Computed values

We ran DFT-HSE06 on TaPd8 (100) (I4/mmm) (16.5 Å film) and found that its E_vac − EF is 4.66 eV. When Hf5Fe4Al (101) (P4/mmm) (12.2 Å film) is calculated with DFT-PBEsol, the E_vac − EF is 4.14 eV.